First-principles data

r²SCAN gives Sr2Rh4Sn3As (space group P-4m2) a states at the Fermi level per eV per atom of its element (Sr 4d) of 0.39, a states at the Fermi level per eV per atom of its element (Rh 4d) of 0.46, a states at the Fermi level per eV per atom of its element (Sn 5s) of 0.052, a states at the Fermi level per eV per atom of its element (Sn 5p) of 0.37, a states at the Fermi level per eV per atom of its element (As 4s) of 0.025 and a states at the Fermi level per eV per atom of its element (As 4p) of 0.54.

r²SCAN predicts that Zr3RhIr2 (space group Immm) has a states at the Fermi level per eV per atom of its element (Zr 4d) of 0.42, a states at the Fermi level per eV per atom of its element (Rh 4d) of 0.24 and a states at the Fermi level per eV per atom of its element (Ir 5d) of 0.27.